We ran r2SCAN on Be2MgH6 (space group P-31m, trigonal) (temperature: 300) and found that its lattice thermal conductivity in its best direction at 300 K by the Boltzmann equation in r2SCAN is 18.99 W/(m K), its mean lattice thermal conductivity with one isotope of each element at 300 K by the Boltzmann equation in r2SCAN is 17.05 W/(m K), its share of the heat-carrying phonons' scattering that is by four-phonon collisions at 300 K by the Boltzmann equation in r2SCAN is 7.2 %, its free path beyond which half of the heat is carried at 300 K by the Boltzmann equation in r2SCAN is 72.2 nm, its lattice thermal conductivity along a at 300 K by the Boltzmann equation in r2SCAN is 14.98 W/(m K) and its lattice thermal conductivity along b at 300 K by the Boltzmann equation in r2SCAN is 14.98 W/(m K).